DFT results

[r2SCAN] 2H-silver gallium oxide [P6_3/mmc, no. 194]: maximum directional lattice thermal conductivity at 300 K from the Boltzmann transport equation with r2SCAN = 28.27 W m⁻¹ K⁻¹
[r2SCAN] magnesium indium nitride (MgIn2N2) [R-3m, no. 166]: maximum directional lattice thermal conductivity at 300 K from the Boltzmann transport equation with r2SCAN = 9.90 W m⁻¹ K⁻¹
[r2SCAN+rVV10] chalcopyrite cadmium silicon arsenide [I-42d, no. 122]: maximum directional lattice thermal conductivity at 300 K from the Boltzmann transport equation with r2SCAN = 7.86 W m⁻¹ K⁻¹, isotope effect P = κ_pure/κ_nat − 1 on the lattice thermal conductivity at 300 K in vdW-corrected r2SCAN = 1.5 %
[r2SCAN] ordered CuGa0.5Al0.5S2 [I-4, no. 82]: maximum directional lattice thermal conductivity at 300 K from the Boltzmann transport equation with r2SCAN = 8.31 W m⁻¹ K⁻¹
[r2SCAN] potassium magnesium arsenide (KMgAs) [P4/nmm, no. 129]: maximum directional lattice thermal conductivity at 300 K from the Boltzmann transport equation with r2SCAN = 5.76 W m⁻¹ K⁻¹
[r2SCAN+rVV10] MgZnS2 [I-42d], temperature: 300: maximum directional lattice thermal conductivity at 300 K from the Boltzmann transport equation with r2SCAN = 15.27 W m⁻¹ K⁻¹, Tr(κL)/3 of the isotopically pure material at 300 K (BTE, r2SCAN functional) = 15.15 W m⁻¹ K⁻¹, Γ_4ph/Γ_total of heat-carrying phonons at 300 K (r2SCAN, BTE) = 9.0 %, κ-weighted median phonon MFP (r2SCAN, BTE, 300 K) = 212.8 nm, r2SCAN phonon thermal conductivity in the a direction at 300 K from Boltzmann transport theory = 14.39 W m⁻¹ K⁻¹, κph(300 K) parallel to b from the Peierls–Boltzmann equation at the r²SCAN level = 14.39 W m⁻¹ K⁻¹
[r2SCAN] thortveitite-type indium disilicate: maximum directional lattice thermal conductivity at 300 K from the Boltzmann transport equation with r2SCAN = 10.87 W m⁻¹ K⁻¹
[r2SCAN] ordered CuBSe0.5S1.5 [C2, no. 5]: maximum directional lattice thermal conductivity at 300 K from the Boltzmann transport equation with r2SCAN = 9.74 W m⁻¹ K⁻¹
[r2SCAN+rVV10] defect chalcopyrite zinc indium telluride: maximum directional lattice thermal conductivity at 300 K from the Boltzmann transport equation with r2SCAN = 3.60 W m⁻¹ K⁻¹, phonon thermal conductivity at 50 nm grain size normalized to the bulk value (r2SCAN with dispersion, 300 K) = 46.4 %
[r2SCAN] ruthenium diselenide (RuSe2) [Pa-3, no. 205]: maximum directional lattice thermal conductivity at 300 K from the Boltzmann transport equation with r2SCAN = 22.23 W m⁻¹ K⁻¹
[r2SCAN] scrutinyite-type stannic oxide: maximum directional lattice thermal conductivity at 300 K from the Boltzmann transport equation with r2SCAN = 31.05 W m⁻¹ K⁻¹
[r2SCAN] defect chalcopyrite Al2HgTe4: maximum directional lattice thermal conductivity at 300 K from the Boltzmann transport equation with r2SCAN = 1.87 W m⁻¹ K⁻¹, κL(isotopically pure)/κL(natural) − 1 (r2SCAN, 300 K) = 0.73 %
[r2SCAN] La2O2Te [I4/mmm]: maximum directional lattice thermal conductivity at 300 K from the Boltzmann transport equation with r2SCAN = 9.64 W m⁻¹ K⁻¹
[r2SCAN] praseodymium lutetium selenide (PrLuSe3) [Cmcm, no. 63]: maximum directional lattice thermal conductivity at 300 K from the Boltzmann transport equation with r2SCAN = 2.94 W m⁻¹ K⁻¹
[r2SCAN] GaAl2P3 [Imm2], temperature: 300, grain: 20: maximum directional lattice thermal conductivity at 300 K from the Boltzmann transport equation with r2SCAN = 53.08 W m⁻¹ K⁻¹, Tr(κL)/3 of the isotopically pure material at 300 K (BTE, r2SCAN functional) = 46.47 W m⁻¹ K⁻¹, Γ_4ph/Γ_total of heat-carrying phonons at 300 K (r2SCAN, BTE) = 5.3 %, κ-weighted median phonon MFP (r2SCAN, BTE, 300 K) = 312.4 nm, r2SCAN phonon thermal conductivity in the a direction at 300 K from Boltzmann transport theory = 53.08 W m⁻¹ K⁻¹, κph(300 K) parallel to b from the Peierls–Boltzmann equation at the r²SCAN level = 41.63 W m⁻¹ K⁻¹
[r2SCAN] holmium pyrogermanate (Ho2Ge2O7) [Fd-3m, no. 227]: maximum directional lattice thermal conductivity at 300 K from the Boltzmann transport equation with r2SCAN = 5.75 W m⁻¹ K⁻¹
[r2SCAN+rVV10] copper mercury aluminum telluride (CuHg2AlTe4) [I-4, no. 82], temperature: 300: maximum directional lattice thermal conductivity at 300 K from the Boltzmann transport equation with r2SCAN = 1.28 W m⁻¹ K⁻¹, Tr(κL)/3 of the isotopically pure material at 300 K (BTE, r2SCAN functional) = 1.19 W m⁻¹ K⁻¹, Γ_4ph/Γ_total of heat-carrying phonons at 300 K (r2SCAN, BTE) = 29.0 %, κ-weighted median phonon MFP (r2SCAN, BTE, 300 K) = 101.7 nm, r2SCAN phonon thermal conductivity in the a direction at 300 K from Boltzmann transport theory = 1.13 W m⁻¹ K⁻¹, κph(300 K) parallel to b from the Peierls–Boltzmann equation at the r²SCAN level = 1.13 W m⁻¹ K⁻¹
[r2SCAN+rVV10] silver gallium tin sulfide (AgGaSnS4) [I-4, no. 82]: maximum directional lattice thermal conductivity at 300 K from the Boltzmann transport equation with r2SCAN = 2.63 W m⁻¹ K⁻¹
[r2SCAN+rVV10] NbBa3As3O [Pnma, no. 62]: maximum directional lattice thermal conductivity at 300 K from the Boltzmann transport equation with r2SCAN = 2.80 W m⁻¹ K⁻¹
[r2SCAN+rVV10] ordered Mg0.8Zn0.2Se [Cmc2_1, no. 36], temperature: 300: maximum directional lattice thermal conductivity at 300 K from the Boltzmann transport equation with r2SCAN = 13.27 W m⁻¹ K⁻¹, Tr(κL)/3 of the isotopically pure material at 300 K (BTE, r2SCAN functional) = 12.03 W m⁻¹ K⁻¹, Γ_4ph/Γ_total of heat-carrying phonons at 300 K (r2SCAN, BTE) = 15.4 %, κ-weighted median phonon MFP (r2SCAN, BTE, 300 K) = 110.5 nm, r2SCAN phonon thermal conductivity in the a direction at 300 K from Boltzmann transport theory = 10.04 W m⁻¹ K⁻¹, κph(300 K) parallel to b from the Peierls–Boltzmann equation at the r²SCAN level = 11.04 W m⁻¹ K⁻¹
[r2SCAN] zirconium tin oxide (ZrSnO4) [Cmmm, no. 65]: maximum directional lattice thermal conductivity at 300 K from the Boltzmann transport equation with r2SCAN = 39.16 W m⁻¹ K⁻¹
[r2SCAN] bismuth zirconium oxide (BiZrO4) [P-1, no. 2]: maximum directional lattice thermal conductivity at 300 K from the Boltzmann transport equation with r2SCAN = 2.51 W m⁻¹ K⁻¹, κL(isotopically pure)/κL(natural) − 1 (r2SCAN, 300 K) = 0.11 %
[r2SCAN] Ga2GeO5 [P-1, no. 2], temperature: 300: maximum directional lattice thermal conductivity at 300 K from the Boltzmann transport equation with r2SCAN = 11.47 W m⁻¹ K⁻¹, Tr(κL)/3 of the isotopically pure material at 300 K (BTE, r2SCAN functional) = 9.76 W m⁻¹ K⁻¹, Γ_4ph/Γ_total of heat-carrying phonons at 300 K (r2SCAN, BTE) = 4.0 %, κ-weighted median phonon MFP (r2SCAN, BTE, 300 K) = 94.2 nm, r2SCAN phonon thermal conductivity in the a direction at 300 K from Boltzmann transport theory = 10.36 W m⁻¹ K⁻¹, κph(300 K) parallel to b from the Peierls–Boltzmann equation at the r²SCAN level = 8.55 W m⁻¹ K⁻¹
[r2SCAN+rVV10] silver zinc indium telluride (AgZn2InTe4) [I-42m, no. 121]: maximum directional lattice thermal conductivity at 300 K from the Boltzmann transport equation with r2SCAN = 3.78 W m⁻¹ K⁻¹
[r2SCAN+rVV10] InCdSbTe [Pmn2_1, no. 31], temperature: 300: maximum directional lattice thermal conductivity at 300 K from the Boltzmann transport equation with r2SCAN = 5.10 W m⁻¹ K⁻¹, Tr(κL)/3 of the isotopically pure material at 300 K (BTE, r2SCAN functional) = 4.67 W m⁻¹ K⁻¹, Γ_4ph/Γ_total of heat-carrying phonons at 300 K (r2SCAN, BTE) = 23.8 %, κ-weighted median phonon MFP (r2SCAN, BTE, 300 K) = 179.0 nm, r2SCAN phonon thermal conductivity in the a direction at 300 K from Boltzmann transport theory = 5.10 W m⁻¹ K⁻¹, κph(300 K) parallel to b from the Peierls–Boltzmann equation at the r²SCAN level = 4.11 W m⁻¹ K⁻¹
[r2SCAN] barium tin oxide (Ba3Sn2O7) [I4/mmm, no. 139]: maximum directional lattice thermal conductivity at 300 K from the Boltzmann transport equation with r2SCAN = 6.25 W m⁻¹ K⁻¹
[r2SCAN] barium gallium oxide (BaGa4O7) [C2/c, no. 15], temperature: 300: maximum directional lattice thermal conductivity at 300 K from the Boltzmann transport equation with r2SCAN = 6.26 W m⁻¹ K⁻¹, Tr(κL)/3 of the isotopically pure material at 300 K (BTE, r2SCAN functional) = 4.69 W m⁻¹ K⁻¹, Γ_4ph/Γ_total of heat-carrying phonons at 300 K (r2SCAN, BTE) = 11.0 %, κ-weighted median phonon MFP (r2SCAN, BTE, 300 K) = 53.8 nm, r2SCAN phonon thermal conductivity in the a direction at 300 K from Boltzmann transport theory = 3.91 W m⁻¹ K⁻¹, κph(300 K) parallel to b from the Peierls–Boltzmann equation at the r²SCAN level = 3.87 W m⁻¹ K⁻¹
[r2SCAN] Rb2GeS3 [C2/m, no. 12], temperature: 300: maximum directional lattice thermal conductivity at 300 K from the Boltzmann transport equation with r2SCAN = 0.65 W m⁻¹ K⁻¹, Tr(κL)/3 of the isotopically pure material at 300 K (BTE, r2SCAN functional) = 0.55 W m⁻¹ K⁻¹, Γ_4ph/Γ_total of heat-carrying phonons at 300 K (r2SCAN, BTE) = 27.0 %, κ-weighted median phonon MFP (r2SCAN, BTE, 300 K) = 6.3 nm, r2SCAN phonon thermal conductivity in the a direction at 300 K from Boltzmann transport theory = 0.50 W m⁻¹ K⁻¹, κph(300 K) parallel to b from the Peierls–Boltzmann equation at the r²SCAN level = 0.65 W m⁻¹ K⁻¹
[r2SCAN] SrLa3MgAlO8 [Amm2]: maximum directional lattice thermal conductivity at 300 K from the Boltzmann transport equation with r2SCAN = 2.76 W m⁻¹ K⁻¹
[r2SCAN] wurtzite GaN [P63mc]: maximum directional lattice thermal conductivity at 300 K from the Boltzmann transport equation with r2SCAN = 232.45 W m⁻¹ K⁻¹
[r2SCAN] luzonite Ga3AlAs4 [P-43m]: maximum directional lattice thermal conductivity at 300 K from the Boltzmann transport equation with r2SCAN = 35.59 W m⁻¹ K⁻¹
[r2SCAN] β-germanium(IV) nitride: maximum directional lattice thermal conductivity at 300 K from the Boltzmann transport equation with r2SCAN = 104.25 W m⁻¹ K⁻¹